DFT results

formula & case & functional & remark & Bader charge of the reacting N atom at the transition state [e] & Bader charge of the reacting H atom at the transition state [e] & Bader charge of the reacting Mo atom at the transition state [e] & Bader charge of the reacting Cl atom at the transition state [e] \\
\hline
aminated m-HfO₂(001) with 3.8 bridging NH₂/nm² and 3.8 bridging OH/nm² & reaction N-H* + MoO2Cl2 → N-MoO2Cl* + HCl at a full inhibitor layer of aniline (bound by aniline + NH2* → C6H6N* + NH3; 3.8 per nm²), less one molecule per cell,, 1.06 nm² cell & r2SCAN+rVV10 & an unconfirmed saddle; the slab has a lower form & -1.48 & 0.37 & 2.64 & -0.47 \\